{"compound": "monoclinic MoW₃S₅TeSe₂", "space_group": "Pm", "method": "SevenNet-0 (machine-learned potential)", "remark": "doubtful: it includes the strain energy of another functional's geometry", "mixing energy relative to W₃MoS₅Se₃ and W₃MoS₅Te₃ in the Pm structure [meV/atom]": 2.771}